Computed values

At the r2SCAN level, the (310) facet of cubic Ni2FeO4 [Fd-3m, cubic] shows a work function Φ of 5.68 eV.

At the r2SCAN level, orthorhombic Rb2CdGe [Cmcm, orthorhombic] (temperature: 300) shows a κL along c at 300 K (r2SCAN-BTE) of 0.91 W/(m·K).

According to r2SCAN, hexagonal YBi [P-6m2, hexagonal] has a magnetic moment of 0.00 μB/atom.

According to PBEsol, tetragonal ScCo2Si2 [I4/mmm, tetragonal] has a K0 of 172 GPa.